DFT results

Boltzmann equation in PET-MAD, on a structure that the potential relaxed and DFT didn't run on TlAuSe [Pbca], temperature: 300 finished: share of the lattice thermal conductivity that is tunnelling between modes at 300 K by the Boltzmann equation in a learned potential = 34.00 %, share of the heat-carrying phonons' scattering that is by four-phonon collisions at 300 K by the Boltzmann equation in a learned potential = 25.0 %, free path beyond which half of the heat is carried at 300 K by the Boltzmann equation in a learned potential = 1.5 nm, lattice thermal conductivity along a at 300 K by the Boltzmann equation in a learned potential = 0.18 W/(m K), lattice thermal conductivity along b at 300 K by the Boltzmann equation in a learned potential = 0.20 W/(m K), lattice thermal conductivity along c at 300 K by the Boltzmann equation in a learned potential = 0.63 W/(m K)